## Bi1 La3 Te2 in P-3m1
r2SCAN results
magnetic moment per atom: 0.00 μB per atom